{"compound": "CaAuCuSi₂", "space_group": "I4̄m2", "method": "SCAN", "cell volume per atom [A^3/atom]": 17.2}
{"compound": "WCo₂Cu", "space_group": "I4/mmm", "system": "in the WRh₂Cu lattice", "method": "PBEsol+SOC", "electronic density of states near the Fermi level (within about 0.2 eV) [states/eV per atom]": 0.731, "maximum site-projected spin moment [μB]": 0.000}
{"compound": "CsKS", "space_group": "R3̄m", "method": "PBEsol", "remark": "without LO-TO splitting", "maximum zone-center phonon frequency (no LO-TO splitting) [1/cm]": 179}
{"compound": "MgTl₂ZnF₆", "space_group": "Fm3̄m", "method": "r²SCAN", "formation energy [eV/atom]": -2.71}
{"compound": "PtAl₇", "space_group": "P1̄", "method": "HISS", "electronic density of states near the Fermi level (within about 0.2 eV) [states/eV per atom]": 0.268}
{"compound": "In2Al3Sb5", "space_group": "I-4m2", "method": "WC", "calculated band gap [eV]": 0.64}
{"compound": "SrMgAsCl", "space_group": "R3m", "method": "GLLB-SC", "calculated direct band gap [eV]": 3.461}
{"compound": "CaCuO₂", "space_group": "P4/mmm", "method": "PBEsol+D4", "cell volume per atom [A^3/atom]": 11.3}